Simulation summary

- a-InGaZnO4 at a low density of 5.53 g/cm³, O atom (bonded to 1 In and 2 Ga; 2.76 Å from the defect) (the lower in shift of 2 such) at an O vacancy holding two H (charge +2; as one H on metal and a hydroxyl; the missing O was bonded to 2 In, 1 Ga and 1 Zn; nearest metals Ga at 1.7 Å, Zn at 2.0 Å, In at 2.6 Å, In at 2.9 Å and Ga at 3.1 Å): DFT (r2SCAN) (remark: not checked against measurements; a learned potential made the glass; without the cell's charged background, about 0.2 eV higher per unit of positive charge; with the core hole its sign may differ) initial-state O 1s core-level binding energy shift relative to the O average in the defect-free film 0.71 eV, O 1s binding energy shift without final-state effects, relative to the same atom in the absence of the defect -0.14 eV
- α-cristobalite SiO2(101) with 4.9 single silanols per nm², O atom (in C10H12HfLaO3; bonded to Hf and La; accepting an H bond from O) of the adsorbed product of the step Hf-O-H* + LaCp3 → Hf-O-La(C5H5)2* + CpH (earlier: HfCl4 binds at O-H and loses Cl as HCl, then H2O replaces the grafted group's Cl with OH, releasing HCl (three times)), coverage 0.61 per nm²: r2SCAN ΔSCF on r2SCAN+rVV10 geometries (remark: not checked against measurements; the product may have lower forms) EB(O 1s) − EB(O 1s of O bonded to 2 H in gas-phase H2O) -4.39 eV, initial-state component of the O 1s binding energy shift with respect to O coordinated by 2 H atoms in gaseous H2O -0.55 eV, final-state contribution to the O 1s core-level shift relative to O bonded to 2 H in gas-phase H2O -3.84 eV